TASK run on Si on C's site near the interface of SiO2 on 4H-SiC(1-100), 0.7 Å into the 4H-SiC from interface 1, at a site bonded to 4 Si (remark: one site in one model; shallow levels aren't counted; includes a wider rearrangement of the stack; a charge may be bound only by the small cell) finished: stable charge state at the VBM of 4H-SiC = 2 e, most stable charge state when EF lies at the CBM of 4H-SiC = 0.00 e